Simulation summary

crystal & symmetry & system & functional & remark & highest zone-center phonon [cm⁻¹] & expt. \\
\hline
ordered Mg₀.₅Zn₀.₅O & P4mm, #99 & -1.5% uniaxial strain along [001] & DFT-PBEsol & without LO-TO splitting & 636 & - \\
SnO₂ & P6₂22, #180 & - & DFT (LDA) & without LO-TO splitting & 898 & SnO2 (rutile, P42/mnm): highest zone-centre phonon 782 cm⁻¹ (single crystal, B2g) \\
Al₄HfZrC₅ & R3m, #160 & - & PET-OMat-S (machine-learned potential) & without LO-TO splitting & 777 & - \\
CdZnAsBr & R3m, #160 & - & MACE-MPA-0 (machine-learned potential) & without LO-TO splitting & 232 & - \\